Calculated properties

hexagonal ordered Rb₀.₅K₀.₅Te (space group P-62m) / r2SCAN+rVV10 / electron mass m* in the basal (ab) plane: 15 m₀ / conduction-band effective mass along c: 0.10 m₀
tetragonal Y₄N₃ (space group I4/mmm) / r2SCAN / imaginary part of the interband dielectric function at 0.5 eV: 16 / imaginary part of the interband dielectric function at 0.75 eV: 21 / imaginary part of the interband dielectric function at 1 eV: 15 / imaginary part of the interband dielectric function at 1.25 eV: 9.5 / imaginary part of the interband dielectric function at 1.5 eV: 4.7 / imaginary part of the interband dielectric function at 2 eV: 4.9